Pm-3m ZrRu(110) on Cmcm Ta3N5(001) by r2SCAN+rVV10 with HSE06 band edges (remark: this method failed a lab check: a barrier's change between two metals on one substrate) => Schottky barrier height for electrons -0.0732 eV, Schottky barrier height for holes 2.31 eV
Lu$_{2}$O$_{3}$(110) contacted by Tl(0001) by r2SCAN+rVV10 with HSE06 band edges (remark: this method failed a lab check: a barrier's change between two metals on one substrate) => Schottky barrier height for electrons 2.44 eV, Schottky barrier height for holes 3.28 eV
GaP(110) contacted by Zr$_{2}$Si(101) by r2SCAN+rVV10 with HSE06 band edges (remark: this method failed a lab check: a barrier's change between two metals on one substrate) => Schottky barrier height for electrons 1.08 eV, Schottky barrier height for holes 1.13 eV
Fm-3m Ag(111) on P-3m1 ZrS2(0001) by r2SCAN+rVV10 with HSE06 band edges (remark: this method failed a lab check: a barrier's change between two metals on one substrate) => Schottky barrier height for electrons 0.209 eV, Schottky barrier height for holes 1.46 eV